r²SCAN predicts that Mg2NiRhGe2 in Ibam has an ω<sub>p</sub> of 4.06 eV, a root mean square (RMS) electron velocity on the Fermi surface of 4.43 ×10⁵ m/s, a resistivity–mean free path product (ρλ) of 14.7 ×10⁻¹⁶ Ω m², a minimum plasma frequency of 3.69 eV, a ħω_p (max) of 4.35 eV and a product of bulk resistivity and mean free path (ρ<sub>0λ</sub>) along the optimal axis of 13.3 ×10⁻¹⁶ Ω m².

r²SCAN predicts that Ba<sub>5</sub>PtAg in P2<sub>1</sub>/m, No. 11 has an ω<sub>p</sub> of 1.40 eV, a root mean square (RMS) electron velocity on the Fermi surface of 1.92 ×10⁵ m/s, a resistivity–mean free path product (ρλ) of 52.5 ×10⁻¹⁶ Ω m², a minimum plasma frequency of 1.24 eV, a ħω_p (max) of 1.60 eV and a product of bulk resistivity and mean free path (ρ<sub>0λ</sub>) along the optimal axis of 40.4 ×10⁻¹⁶ Ω m².

r2SCAN+rVV10 predicts that BaPtBiAs in Cmcm, No. 63 has an ω<sub>p</sub> of 3.39 eV, a root mean square (RMS) electron velocity on the Fermi surface of 6.03 ×10⁵ m/s, a resistivity–mean free path product (ρλ) of 28.2 ×10⁻¹⁶ Ω m², a minimum plasma frequency of 1.82 eV, a ħω_p (max) of 4.09 eV and a product of bulk resistivity and mean free path (ρ<sub>0λ</sub>) along the optimal axis of 20.7 ×10⁻¹⁶ Ω m².

r²SCAN predicts that AgAuAl in I4mm, No. 107 has an ω<sub>p</sub> of 7.49 eV, a root mean square (RMS) electron velocity on the Fermi surface of 12.2 ×10⁵ m/s, a resistivity–mean free path product (ρλ) of 11.0 ×10⁻¹⁶ Ω m², a minimum plasma frequency of 6.09 eV, a ħω_p (max) of 8.11 eV and a product of bulk resistivity and mean free path (ρ<sub>0λ</sub>) along the optimal axis of 9.58 ×10⁻¹⁶ Ω m².

r²SCAN gives Ca3Ag5F12 in P-62m an ω<sub>p</sub> of 0.30 eV, a root mean square (RMS) electron velocity on the Fermi surface of 0.60 ×10⁵ m/s, a resistivity–mean free path product (ρλ) of 348 ×10⁻¹⁶ Ω m², a minimum plasma frequency of 0.23 eV, a ħω_p (max) of 0.41 eV and a product of bulk resistivity and mean free path (ρ<sub>0λ</sub>) along the optimal axis of 189 ×10⁻¹⁶ Ω m².

r²SCAN gives Hf<sub>4</sub>CoAuP<sub>2</sub> in Pm, No. 6 an ω<sub>p</sub> of 2.13 eV, a root mean square (RMS) electron velocity on the Fermi surface of 2.76 ×10⁵ m/s, a resistivity–mean free path product (ρλ) of 32.9 ×10⁻¹⁶ Ω m², a minimum plasma frequency of 1.26 eV, a ħω_p (max) of 3.07 eV and a product of bulk resistivity and mean free path (ρ<sub>0λ</sub>) along the optimal axis of 17.0 ×10⁻¹⁶ Ω m².

r²SCAN predicts that Ti2TaZnC in P4/mmm has an ω<sub>p</sub> of 3.17 eV, a root mean square (RMS) electron velocity on the Fermi surface of 2.88 ×10⁵ m/s, a resistivity–mean free path product (ρλ) of 14.8 ×10⁻¹⁶ Ω m², a minimum plasma frequency of 3.02 eV, a ħω_p (max) of 3.46 eV and a product of bulk resistivity and mean free path (ρ<sub>0λ</sub>) along the optimal axis of 13.2 ×10⁻¹⁶ Ω m².

r²SCAN predicts that Zr5Al in P-62m has an ω<sub>p</sub> of 2.56 eV, a root mean square (RMS) electron velocity on the Fermi surface of 2.86 ×10⁵ m/s, a resistivity–mean free path product (ρλ) of 22.1 ×10⁻¹⁶ Ω m², a minimum plasma frequency of 2.41 eV, a ħω_p (max) of 2.85 eV and a product of bulk resistivity and mean free path (ρ<sub>0λ</sub>) along the optimal axis of 19.5 ×10⁻¹⁶ Ω m².

r²SCAN gives La2Pd3AuGa4 in P-4m2 an ω<sub>p</sub> of 4.48 eV, a root mean square (RMS) electron velocity on the Fermi surface of 4.95 ×10⁵ m/s, a resistivity–mean free path product (ρλ) of 12.6 ×10⁻¹⁶ Ω m², a minimum plasma frequency of 3.26 eV, a ħω_p (max) of 4.98 eV and a product of bulk resistivity and mean free path (ρ<sub>0λ</sub>) along the optimal axis of 9.98 ×10⁻¹⁶ Ω m².

r²SCAN predicts that ordered Hf<sub>0.25</sub>Zr<sub>0.75</sub>Mn<sub>2</sub> in R3m, No. 160 has an ω<sub>p</sub> of 2.04 eV, a root mean square (RMS) electron velocity on the Fermi surface of 1.94 ×10⁵ m/s, a resistivity–mean free path product (ρλ) of 24.7 ×10⁻¹⁶ Ω m², a minimum plasma frequency of 1.84 eV, a ħω_p (max) of 2.13 eV and a product of bulk resistivity and mean free path (ρ<sub>0λ</sub>) along the optimal axis of 23.0 ×10⁻¹⁶ Ω m².

r²SCAN gives Ti2CAs in R3m an ω<sub>p</sub> of 4.57 eV, a root mean square (RMS) electron velocity on the Fermi surface of 4.10 ×10⁵ m/s, a resistivity–mean free path product (ρλ) of 9.99 ×10⁻¹⁶ Ω m², a minimum plasma frequency of 4.34 eV, a ħω_p (max) of 4.99 eV and a product of bulk resistivity and mean free path (ρ<sub>0λ</sub>) along the optimal axis of 8.21 ×10⁻¹⁶ Ω m².

r²SCAN gives LaCuZnAl<sub>2</sub> in Imm2, No. 44 an ω<sub>p</sub> of 4.87 eV, a root mean square (RMS) electron velocity on the Fermi surface of 6.36 ×10⁵ m/s, a resistivity–mean free path product (ρλ) of 13.7 ×10⁻¹⁶ Ω m², a minimum plasma frequency of 4.70 eV, a ħω_p (max) of 4.96 eV and a product of bulk resistivity and mean free path (ρ<sub>0λ</sub>) along the optimal axis of 12.7 ×10⁻¹⁶ Ω m².

r²SCAN predicts that La<sub>2</sub>C<sub>2</sub>Se in C2/c, No. 15 has an ω<sub>p</sub> of 1.85 eV, a root mean square (RMS) electron velocity on the Fermi surface of 3.30 ×10⁵ m/s, a resistivity–mean free path product (ρλ) of 51.7 ×10⁻¹⁶ Ω m², a minimum plasma frequency of 0.85 eV, a ħω_p (max) of 2.53 eV and a product of bulk resistivity and mean free path (ρ<sub>0λ</sub>) along the optimal axis of 31.3 ×10⁻¹⁶ Ω m².

r²SCAN gives Y3Ag5Al6 in Immm an ω<sub>p</sub> of 3.68 eV, a root mean square (RMS) electron velocity on the Fermi surface of 4.93 ×10⁵ m/s, a resistivity–mean free path product (ρλ) of 19.5 ×10⁻¹⁶ Ω m², a minimum plasma frequency of 2.48 eV, a ħω_p (max) of 4.65 eV and a product of bulk resistivity and mean free path (ρ<sub>0λ</sub>) along the optimal axis of 12.5 ×10⁻¹⁶ Ω m².

r²SCAN gives Sr<sub>3</sub>Au<sub>8</sub>In<sub>3</sub> in C2/m, No. 12 an ω<sub>p</sub> of 3.98 eV, a root mean square (RMS) electron velocity on the Fermi surface of 5.87 ×10⁵ m/s, a resistivity–mean free path product (ρλ) of 20.0 ×10⁻¹⁶ Ω m², a minimum plasma frequency of 3.27 eV, a ħω_p (max) of 4.95 eV and a product of bulk resistivity and mean free path (ρ<sub>0λ</sub>) along the optimal axis of 12.8 ×10⁻¹⁶ Ω m².

r2SCAN+rVV10 predicts that LiPuZrSe<sub>4</sub> in Imma, No. 74 has an ω<sub>p</sub> of 0.19 eV, a root mean square (RMS) electron velocity on the Fermi surface of 1.51 ×10⁵ m/s, a minimum plasma frequency of 0.14 eV, a ħω_p (max) of 0.23 eV and a transport spin polarisation of 97 %.